DFT results

With PBEsol, we obtain for ordered Cs₀.₅Rb₀.₅Ag₂I₃ [Amm2, No. 38] (uniaxial strain ∥ [010]: +2.4%, transverse dimensions constant) a hole eff. mass (directional harmonic avg.) of 0.902 m_0, a strain-induced change in total energy of 1.057 meV atom⁻¹ and an applied uniaxial stress (σ > 0 for tension) of 0.374 GPa.
Calculations on ordered Cs₀.₅K₀.₅GeBr₃ [Pm, No. 6] with LDA (remark: doubtful) yield a hole eff. mass (directional harmonic avg.) of 2.552 m_0.
Calculations on SnSi₆C₇ [R3m, No. 160] (uniaxial strain ∥ [112̄0]: +3%, transverse dimensions constant) with PBE yield a hole eff. mass (directional harmonic avg.) of 0.609 m_0, a strain-induced change in total energy of 12.62 meV atom⁻¹ and an applied uniaxial stress (σ > 0 for tension) of 11.69 GPa.
With PBE, we obtain for a two-dimensional (2D) nanosheet of indium monoselenide (ε_biax = +0.75% in plane) a hole eff. mass (directional harmonic avg.) of 3.102 m_0, a strain-induced change in total energy of 0.448 meV atom⁻¹ and an average in-plane stress σ_2D (+ tensile, − compressive) of 0.472 N/m.
With PBE+D4, we obtain for CaCdBr₄ [P2/m, No. 10] a hole eff. mass (directional harmonic avg.) of 1.012 m_0, a Hill-averaged shear modulus G_H of 8.75 GPa, a VRH-averaged elastic modulus E of 22.48 GPa and a Voigt-Reuss-Hill Poisson ratio ν_VRH of 0.285.
With WC, we obtain for TaPO₅ [C2/c, No. 15] (in the unit cell of VPO₅) (remark: doubtful) a hole eff. mass (directional harmonic avg.) of 1.270 m_0.
With AM05, we obtain for K₂Na₃Ag₃Se₄ [Cm, No. 8] (remark: doubtful) a hole eff. mass (directional harmonic avg.) of 0.808 m_0.
With LDA, we obtain for GeBiSb₃S₇ [P3m1, No. 156] a hole eff. mass (directional harmonic avg.) of 0.342 m_0.